beta-Si$_{3}$N$_{4}$ (#176), erbium at the silicon position ($\mathrm{Er_{Si}}$), defects of charge -1 at 1 × 10²⁰ cm⁻³, no scattering by free electrons or holes by HSE06 (partly with r²SCAN force constants) + T-matrix and Boltzmann transport (remark: the same calculation in r2SCAN missed its lab check on dopants that give free carriers; this method makes the pure crystal's conductivity far too high) => average mass-only phonon-defect scattering rate at 2 THz 4.9 ns⁻¹, average mass-only phonon-defect scattering rate at 3 THz 61 ns⁻¹, average mass-only phonon-defect scattering rate at 4 THz 280 ns⁻¹, average mass-only phonon-defect scattering rate at 6 THz 160 ns⁻¹, average mass-only phonon-defect scattering rate at 8 THz 85 ns⁻¹, average mass-only phonon-defect scattering rate at 12 THz 70 ns⁻¹
monoclinic Ga$_{2}$O$_{3}$, germanium at the gallium position ($\mathrm{Ge_{Ga}}$), tetrahedrally coordinated Ga site, charge state +1, free-carrier scattering neglected, defect concentration 1 × 10²⁰ cm⁻³ by PBEsol (partly with r²SCAN force constants) + T-matrix and Boltzmann transport (remark: the same calculation in r2SCAN missed its lab check on dopants that give free carriers; the longest shear waves are probably too slow) => average mass-only phonon-defect scattering rate at 1 THz 0.00016 ns⁻¹
zinc-blende GaAs (#216), sulfur at the arsenic position ($\mathrm{S_{As}}$), defects of charge +1 at 1 × 10²⁰ cm⁻³, no scattering by free electrons or holes by r²SCAN + T-matrix and Boltzmann transport (remark: this method missed its lab check on dopants that give free carriers) => average mass-only phonon-defect scattering rate at 0.5 THz 0.0040 ns⁻¹, average mass-only phonon-defect scattering rate at 1 THz 0.070 ns⁻¹, average mass-only phonon-defect scattering rate at 1.5 THz 0.44 ns⁻¹, average mass-only phonon-defect scattering rate at 2 THz 2.5 ns⁻¹, average mass-only phonon-defect scattering rate at 3 THz 9.8 ns⁻¹, average mass-only phonon-defect scattering rate at 4 THz 3.2 ns⁻¹
rutile GeO$_{2}$ (#136), chlorine at the oxygen position ($\mathrm{Cl_{O}}$), defects of charge +1 at 1 × 10²⁰ cm⁻³, no scattering by free electrons or holes by r²SCAN + T-matrix and Boltzmann transport (remark: this method missed its lab check on dopants that give free carriers; rough, as an atom is too loosely held to be harmonic) => average mass-only phonon-defect scattering rate at 1.5 THz 0.011 ns⁻¹, average mass-only phonon-defect scattering rate at 2 THz 0.036 ns⁻¹, average mass-only phonon-defect scattering rate at 3 THz 0.19 ns⁻¹, average mass-only phonon-defect scattering rate at 4 THz 0.63 ns⁻¹, average mass-only phonon-defect scattering rate at 6 THz 13 ns⁻¹, average mass-only phonon-defect scattering rate at 8 THz 27 ns⁻¹
zinc-blende AlSb, oxygen at the antimony position ($\mathrm{O_{Sb}}$), 1×10²⁰ cm⁻³ defects in the -1 charge state, O displaced from the lattice site on relaxation, without phonon–carrier scattering by HSE06 (partly with r²SCAN force constants) + T-matrix and Boltzmann transport (remark: the same calculation in r2SCAN missed its lab check on dopants that give free carriers) => average mass-only phonon-defect scattering rate at 0.5 THz 0.044 ns⁻¹, average mass-only phonon-defect scattering rate at 1 THz 0.70 ns⁻¹, average mass-only phonon-defect scattering rate at 1.5 THz 4.0 ns⁻¹, average mass-only phonon-defect scattering rate at 2 THz 16 ns⁻¹, average mass-only phonon-defect scattering rate at 3 THz 72 ns⁻¹
cubic BAs (#216), hydrogen at the arsenic position ($\mathrm{H_{As}}$), charge state -1, 1 unpaired electron, off-center H, free-carrier scattering neglected, defect concentration 1×10²⁰ cm⁻³ by r²SCAN + T-matrix and Boltzmann transport (remark: this method missed its lab check on dopants that give free carriers; leaves out scattering by the defect's spin or reorientation) => average mass-only phonon-defect scattering rate at 1.5 THz 0.20 ns⁻¹, average mass-only phonon-defect scattering rate at 2 THz 0.59 ns⁻¹, average mass-only phonon-defect scattering rate at 3 THz 2.7 ns⁻¹, average mass-only phonon-defect scattering rate at 4 THz 8.3 ns⁻¹, average mass-only phonon-defect scattering rate at 6 THz 40 ns⁻¹, average mass-only phonon-defect scattering rate at 8 THz 65 ns⁻¹
3C-silicon carbide, Mn atom occupying a C lattice site, charge +1, 2 unpaired electrons, Mn relaxed off the site, like an interstitial beside a vacancy, no free-carrier scattering, 1e20 defects/cm³ by r²SCAN + T-matrix and Boltzmann transport (remark: this method missed its lab check on dopants that give free carriers; leaves out scattering by the defect's spin or reorientation) => average mass-only phonon-defect scattering rate at 2 THz 0.17 ns⁻¹, average mass-only phonon-defect scattering rate at 3 THz 1.0 ns⁻¹, average mass-only phonon-defect scattering rate at 4 THz 4.4 ns⁻¹, average mass-only phonon-defect scattering rate at 6 THz 56 ns⁻¹, average mass-only phonon-defect scattering rate at 8 THz 120 ns⁻¹, average mass-only phonon-defect scattering rate at 12 THz 45 ns⁻¹
wurtzite AlN, cobalt at the aluminum position ($\mathrm{Co_{Al}}$), 1 × 10^20 defects per cm^3, each with charge -1 and 3 unpaired electrons, no phonon scattering by free carriers by r²SCAN + T-matrix and Boltzmann transport (remark: this method missed its lab check on dopants that give free carriers; leaves out scattering by the defect's spin or reorientation) => average mass-only phonon-defect scattering rate at 2 THz 0.18 ns⁻¹, average mass-only phonon-defect scattering rate at 3 THz 1.1 ns⁻¹, average mass-only phonon-defect scattering rate at 4 THz 4.8 ns⁻¹, average mass-only phonon-defect scattering rate at 6 THz 72 ns⁻¹, average mass-only phonon-defect scattering rate at 8 THz 55 ns⁻¹, average mass-only phonon-defect scattering rate at 12 THz 45 ns⁻¹
wurtzite ZnO, scandium at the zinc position ($\mathrm{Sc_{Zn}}$), defects of charge +1 at 1 × 10²⁰ cm⁻³, no scattering by free electrons or holes by PBEsol (partly with r²SCAN force constants) + T-matrix and Boltzmann transport (remark: the same calculation in r2SCAN missed its lab check on dopants that give free carriers) => average mass-only phonon-defect scattering rate at 1.5 THz 0.093 ns⁻¹, average mass-only phonon-defect scattering rate at 2 THz 0.32 ns⁻¹, average mass-only phonon-defect scattering rate at 3 THz 4.0 ns⁻¹, average mass-only phonon-defect scattering rate at 4 THz 9.2 ns⁻¹
zinc-blende Ge$_{0.5}$Si$_{0.5}$ (#216), platinum at the silicon position ($\mathrm{Pt_{Si}}$), ordered model, charge q = 0, n$_{def}$ = 1×10²⁰ cm⁻³ by r²SCAN + T-matrix and Boltzmann transport (remark: this method missed its lab check; rough, as its electronic state depends on the k-points; the real, disordered material conducts heat much less well; rough, as an atom is too loosely held to be harmonic) => average mass-only phonon-defect scattering rate at 0.5 THz 0.055 ns⁻¹, average mass-only phonon-defect scattering rate at 1 THz 1.2 ns⁻¹, average mass-only phonon-defect scattering rate at 1.5 THz 13 ns⁻¹, average mass-only phonon-defect scattering rate at 2 THz 180 ns⁻¹, average mass-only phonon-defect scattering rate at 3 THz 55 ns⁻¹, average mass-only phonon-defect scattering rate at 4 THz 38 ns⁻¹
C (Fd-3m), Cu on C's site, neutral, 3 unpaired electrons, 1e20 defects/cm³ by r²SCAN + T-matrix and Boltzmann transport (remark: this method missed its lab check; leaves out scattering by the defect's spin or reorientation) => average mass-only phonon-defect scattering rate at 4 THz 1.0 ns⁻¹, average mass-only phonon-defect scattering rate at 6 THz 8.2 ns⁻¹, average mass-only phonon-defect scattering rate at 8 THz 61 ns⁻¹, average mass-only phonon-defect scattering rate at 12 THz 310 ns⁻¹, average mass-only phonon-defect scattering rate at 16 THz 81 ns⁻¹, average mass-only phonon-defect scattering rate at 24 THz 75 ns⁻¹
ZnInGaO4 (R3m), Ti on Zn's site, ordered model, charge +2, no free-carrier scattering, 1e20 defects/cm³ by PBEsol (partly with r²SCAN force constants) + T-matrix and Boltzmann transport (remark: the same calculation in r2SCAN missed its lab check on dopants that give free carriers; the real, disordered material conducts heat much less well) => average mass-only phonon-defect scattering rate at 0.5 THz 0.00040 ns⁻¹, average mass-only phonon-defect scattering rate at 1 THz 0.0067 ns⁻¹, average mass-only phonon-defect scattering rate at 1.5 THz 0.036 ns⁻¹, average mass-only phonon-defect scattering rate at 2 THz 0.16 ns⁻¹, average mass-only phonon-defect scattering rate at 3 THz 2.5 ns⁻¹, average mass-only phonon-defect scattering rate at 4 THz 7.2 ns⁻¹